Ge(111) with a monolayer of H (one on each outermost Ge atom), etch step (*Ge)GeI3 + H(g) → *Ge• + GeHI3(g) (H• breaking the last Ge-Ge back bond), periodic slab with a lateral area of 1.25 nm² / r²SCAN+rVV10 / zero-point energy correction to the adsorption energy prior to reaction 0.02 eV
GaN(0001) with F at three quarters of a monolayer relative to the top Ga layer, ligand transfer F* + SiCl4 → Cl* + SiFCl3, which hands Cl to a top Ga atom (originally bonded to 3 N and 3 F), lateral cell area of 1.40 nm² / r²SCAN+rVV10 (remark: the polar slab has an unscreened field) / ZPE correction to the adsorption energy before reaction 0 eV